First-principles data

Calculations on TaPt<sub>2</sub>SeS<sub>4</sub>Te [Cm] with DFT-LDA (remark: doubtful: it includes the strain energy of another functional's geometry) yield an energy of mixing from TaPt2Se5Te and TaPt2S5Te in the Cm structure of -18.43 meV/atom.